{"formula": "tetragonal (P4mm) PbTiO3(001) sandwiched between short-circuited Au(001) electrodes", "case": "16 cation planes thick, ending in TiO2 below and PbO above, fcc Au strained to fit the film, abrupt single-domain model, polarized toward the top interface, planes counted from the interface that the polarization points away from", "xc": "r²SCAN+rVV10", "remark": "not checked against measurements; the electrode is strained by up to 5.7%", "cation–anion polar displacement along the film normal in cation plane 7 [Å]": 0.28, "cation–anion polar displacement along the film normal in cation plane 8 [Å]": 0.37, "cation–anion polar displacement along the film normal in cation plane 9 [Å]": 0.28, "cation–anion polar displacement along the film normal in cation plane 10 [Å]": 0.36, "cation–anion polar displacement along the film normal in cation plane 11 [Å]": 0.28, "cation–anion polar displacement along the film normal in cation plane 12 [Å]": 0.36}
{"formula": "a shorted capacitor of tetragonal (P4mm) BaTiO3 (001) on SrO-ended SrRuO3(001) and under SrO-ended SrMoO3(001)", "case": "17 cation planes thick, ending in TiO2, cubic perovskite SrRuO3 and cubic perovskite SrMoO3 strained to fit the film, abrupt single-domain model, polarized away from the top interface, reached by spontaneous reversal from the opposite polarity, planes counted from the interface that the polarization points away from", "xc": "r²SCAN+rVV10", "remark": "not checked against measurements", "cation–anion polar displacement along the film normal in cation plane 7 [Å]": 0.13, "cation–anion polar displacement along the film normal in cation plane 8 [Å]": 0.11, "cation–anion polar displacement along the film normal in cation plane 9 [Å]": 0.13, "cation–anion polar displacement along the film normal in cation plane 10 [Å]": 0.11, "cation–anion polar displacement along the film normal in cation plane 11 [Å]": 0.13, "cation–anion polar displacement along the film normal in cation plane 12 [Å]": 0.11}
{"formula": "a shorted capacitor of wurtzite Al0.67Sc0.33N (0001) between Mo(110) electrodes", "case": "8 cation planes thick, ordered alloy with zigzag chains of the rarer cation, bcc Mo strained to fit the film, single domain, with In in place of all the outermost cations at its top interface, polarized toward the top interface, planes counted from the interface that the polarization points away from", "xc": "r²SCAN+rVV10", "remark": "not checked against measurements; an interface reacted", "cation–anion polar displacement along the film normal in cation plane 7 [Å]": 0.50, "cation–anion polar displacement along the film normal in cation plane 8 [Å]": 0.09}
{"formula": "a shorted capacitor of wurtzite Al0.67Sc0.33N (0001) between Al(111) electrodes", "case": "8 cation planes thick, ordered alloy with zigzag chains of the rarer cation, fcc Al strained to fit the film, abrupt single-domain model, polarized from bottom to top, with one N vacancy in the outermost layer at the top interface, one per 55 Å², neutral cell, planes counted from the interface that the polarization points away from", "xc": "r²SCAN+rVV10", "remark": "not checked against measurements; an electrode reconstructed", "cation–anion polar displacement along the film normal in cation plane 7 [Å]": 0.49, "cation–anion polar displacement along the film normal in cation plane 8 [Å]": 0.58}
{"formula": "a shorted capacitor of wurtzite Al0.67Sc0.33N (0001) between Pt(111) electrodes", "case": "8 cation planes thick, ordered alloy with zigzag chains of the rarer cation, fcc Pt strained to fit the film, abrupt single-domain model, with W in place of the metal of the electrode's first plane at its top interface, polarized away from the top interface, planes counted from the interface that the polarization points away from", "xc": "r²SCAN+rVV10", "remark": "not checked against measurements", "cation–anion polar displacement along the film normal in cation plane 7 [Å]": 0.55, "cation–anion polar displacement along the film normal in cation plane 8 [Å]": 0.60}
{"formula": "shorted parallel-plate capacitor made of (0001)-oriented WZ Zn0.67Mg0.33O and (111)-oriented, vanadium-terminated VN electrodes", "case": "8 cation planes thick, ordered alloy with zigzag chains of the rarer cation, rock-salt VN strained to fit the film, single domain, planes counted from the interface that the polarization points away from", "xc": "r²SCAN+rVV10", "remark": "not checked against measurements; an electrode reconstructed; an interface reacted", "cation–anion polar displacement along the film normal in cation plane 7 [Å]": 0.71, "cation–anion polar displacement along the film normal in cation plane 8 [Å]": -1.49}
{"formula": "shorted capacitor of wurtzite Al0.67Sc0.33N (0001) on Mo(110) and under Ru(0001)", "case": "8 cation planes thick, ordered alloy with zigzag chains of the rarer cation, bcc Mo and hcp Ru strained to fit the film, abrupt single-domain model, polarized toward the top interface, planes counted from the interface that the polarization points away from", "xc": "r²SCAN+rVV10", "remark": "not checked against measurements", "cation–anion polar displacement along the film normal in cation plane 7 [Å]": 0.53, "cation–anion polar displacement along the film normal in cation plane 8 [Å]": 0.56}
{"formula": "wurtzite Al0.75Sc0.25N(0001) capacitor with short-circuited V(110) electrodes", "case": "8 cation planes thick, ordered alloy with zigzag chains of the rarer cation, bcc V strained to fit the film, single domain, planes counted from the interface that the polarization points away from", "xc": "r²SCAN+rVV10", "remark": "not checked against measurements; the electrode is strained by up to 5.3%; an interface reacted", "cation–anion polar displacement along the film normal in cation plane 7 [Å]": 0.57, "cation–anion polar displacement along the film normal in cation plane 8 [Å]": -0.07}
{"formula": "wurtzite Ga0.67Sc0.33N(0001) capacitor with short-circuited Rh(111) electrodes", "case": "8 cation planes thick, ordered alloy with zigzag chains of the rarer cation, fcc Rh strained to fit the film, abrupt single-domain model, planes counted from the interface that the polarization points away from", "xc": "r²SCAN+rVV10", "remark": "not checked against measurements", "cation–anion polar displacement along the film normal in cation plane 7 [Å]": 0.58, "cation–anion polar displacement along the film normal in cation plane 8 [Å]": 0.64}